How well do first-principles methods describe TlAgPbAs2S5 (P-1)?

Density: calculated: DFT (r2SCAN) 5.55 g/cm³; r²SCANh 5.55 g/cm³; r²SCAN+rVV10 5.78 g/cm³ | experiment: 5.8 g/cm³ (hatchite, calculated from X-ray cell)